[DD-r2SCANH] beta-Al2TiO5 in Cmcm, #63, tungsten replacing titanium (WTi), substitution level 1/6 (remark: doubtful: differences from other cells or methods may come from unequal k-meshes, smearings or other settings): largest single-site spin moment (m_max) = 1.017 μ_B
[PET-OMat-S (machine-learned potential)] TaW2Mo in Immm, #71: average volume per atom = 16.5 Å3/atom
[r2SCAN+rVV10] RuCo3Si8 in Fmmm, #69, neutral ruthenium on the silicon site (RuSi), 24 atoms per supercell, pure elements as reference (remark: doubtful: it includes the strain energy of another functional's geometry): formation energy = 0.71 eV
[r²SCAN] Mg6RhAg in I4/mmm, #139, neutral rhodium on the magnesium site (RhMg) (13-fold site), supercell size: 72 atoms: D(E) averaged from about 0.4 eV below to about 0.4 eV above EF = 0.354 states/eV per atom
[GGA-PBEsol] Hf4Cu11Ni in Cm, #8: calculated VBM–CBM gap = 0.00 eV
[PET-MAD-S 1.6 (machine-learned potential)] (110)-oriented rock-salt LiI surface, 4.2 Å thin film: γ_surf = 0.16 J/m^2
[r2SCAN+SOC] (100)-oriented Nb5Bi surface in Cmmm, #65, 4.6 Å thin film: work function = 4.27 eV
[DD-RSH-CAM] MgPtO3 in R3c, #161, copper replacing magnesium (CuMg), substitution level 1/8 (remark: doubtful): calculated largest gap near EF = 2.957 eV
[SevenNet-0 (machine-learned potential)] VRh in P4/mmm, Nb substituting for Rh, 1 in 16: substitution energy E_sub = 0.60 eV
[HISS+SOC] (11-20)-oriented Cs5CuBi2 surface in R-3m, #166, 12.9 Å thin film: calculated minimum vertical band gap = 0.317 eV
[r²SCAN] PbCdSn2Se4 in Pm, #6, neutral tin vacancy (VSn) (site 2 of 2), 32 atoms per supercell, pure elements as reference (remark: doubtful: it includes the strain energy of another functional's geometry): formation energy = 0.34 eV
[HSE] (11-20)-oriented CsYbS2 surface in R-3m, #166, 5.9 Å thin film: γ_surf = 0.61 J/m^2
[rev-vdW-DF2] LaFI2 in P63/mmc, #194, 2D form, 2 monolayers: electron affinity (EA) = 3.99 eV
[r2SCAN+D3(BJ)-ATM] ScRu2RhGa4 in R-3m, #166, germanium replacing gallium (GeGa) (next to 6 Ga, 3 Rh, 4 Ru and 1 Sc), substitution level 1/16: substitution energy E_sub = 0.47 eV
[HSE] HfTiTaPd in P4mm, (110) surface, 9.1 Å film (remark: doubtful: it includes the strain energy of another functional's geometry): γ_surf = 2.06 J/m^2
[HSE] SrCaRu2Ge2 in P4mm, neutral Ru interstitial, 24-atom cell, from the pure elements (remark: doubtful: it includes the strain energy of another functional's geometry): formation energy = 2.59 eV
[vdW-DF2] Sr3Fe3Si2SbO14 in P321, #150, nickel replacing iron (NiFe), substitution level 1/6 (remark: not the ground state): total magnetic moment per cell = 28 μ_B, largest single-site spin moment (m_max) = 4.004 μ_B
[GGA-PBEsol] GeO2 in Pnma, (100) surface, 9.7 Å film: E_vac − E_VBM = 7.02 eV
[GGA-PBEsol] WMoS3Se, antimony replacing selenium (SbSe) in a sheet, substitution level 1/6: substitution energy E_sub = 2.14 eV
[r2SCAN+rVV10] rhombohedral graphite (C) in R-3m, #166, substitutional lithium (LiC), substitution level 1/50: substitution energy E_sub = 6.63 eV
[GGA-PBEsol] CaMg5Sn6 in C2/m, (010) surface, 7.2 Å film: D(E) averaged from about 0.2 eV below to about 0.2 eV above EF = 0.511 states/eV per atom
[MS-PBEl] CsAgBr2Cl in I4/mmm, #139, neutral bromine on the silver site (BrAg) (4-fold site), supercell size: 30 atoms (remark: doubtful): total magnetic moment per cell = 0.166 μ_B, largest single-site spin moment (m_max) = 0.031 μ_B
[GGA-PBEsol] (110)-oriented Ba3Pd2Ge4 surface in C2/m, #12, 4.0 Å thin film: D(E) averaged from about 0.2 eV below to about 0.2 eV above EF = 0.326 states/eV per atom
[DFT-LDA] IrBiSe in P213 (remark: doubtful: it includes the strain energy of another functional's geometry): formation energy = -0.29 eV/atom